First-principles data

With r2SCAN+D4, we obtain for the (0001) surface of hexagonal LaBr3 (space group P63/m) (20.0 Å film) a surface energy of 0.40 J m⁻². With PET-OMAD-S+D3(BJ) (machine-learned potential), we obtain for MgKSbCl6(11-20) (space group P312, No. 149) (film thickness 6.7 Å) a surface energy of 0.28 J m⁻². Calculations on the (100) surface of Sc2CoAl4Ge2 (space group I4/mmm) (6.0 Å film) with HSE (remark: doubtful: it includes the strain energy of another functional's geometry) yield a surface energy of 1.54 J m⁻². With MACE-MPA-0 (machine-learned potential), we obtain for Ir5V(100) (space group Cmmm, No. 65) (film thickness 3.8 Å) a surface energy of 2.80 J m⁻². With r²SCAN, we obtain for the (001) surface of HfTaAg (space group P4/nmm) (9.6 Å film) a surface energy of 3.48 J m⁻². With HSE, we obtain for ordered CdSe0.75Te0.25(11-20) (space group R3m, No. 160) (film thickness 6.6 Å) a surface energy of 0.30 J m⁻². Calculations on Hg2CdTe3(100) (space group I-4m2, No. 119) (film thickness 9.2 Å) with r²SCAN yield a surface energy of 0.18 J m⁻². With PET-OMAD-S (machine-learned potential), we obtain for SnCa2Te3(11-20) (space group P-3m1, No. 164) (film thickness 4.5 Å) a surface energy of 0.38 J m⁻². With HSE03, we obtain for the (001) surface of Pt2Cu5 (space group C2/c) (17.0 Å film) (remark: doubtful: it includes the strain energy of another functional's geometry) a surface energy of 1.80 J m⁻². With GGA-PBEsol, we obtain for In2Ir3V(110) (space group P4/mmm, No. 123) (film thickness 8.2 Å) a surface energy of 1.86 J m⁻². With HSE, we obtain for Al6Ag5(001) (space group C2/m, No. 12) (film thickness 13.3 Å) (remark: doubtful: it includes the strain energy of another functional's geometry) a surface energy of 1.16 J m⁻². With HISS, we obtain for the (110) surface of Sc2RuNi (space group Fm-3m) (8.9 Å film) (remark: doubtful: it includes the strain energy of another functional's geometry) a surface energy of 1.97 J m⁻².